DFT-HSE06 run on Si dangling bond (backed by two Si and one O) with added O near the interface of HfO2/SiO2 on Si(001), in the silicon layer, 0.5 Å away from interface 4 with SiO2, bottom (001) face (remark: one site in one model; shallow levels aren't counted; a lower structure may be missing; the passivant also bonds to other atoms; includes a wider rearrangement of the stack) finished: stable charge state throughout the Si band gap = -1 e
HISS run on Si dangling bond (backed by two O and one Si) with added CH3 near the interface of SiO2 on Si(001) (model 2), d_int = 0.9 Å (in a-SiO2, from interface #1) (remark: one site in one model; shallow levels aren't counted; a lower structure may be missing; its depth differs with its charge) finished: stable charge state throughout the Si band gap = 0.00 e
HISS run on oxygen vacancy near the interface of silicon (001) with Si2N2O, at a depth of 4.5 Å in amorphous Si2N2O from interface 1, 2-fold coordinated by Si (remark: one site in one model; shallow levels aren't counted) finished: stable charge state throughout the Si band gap = 0.00 e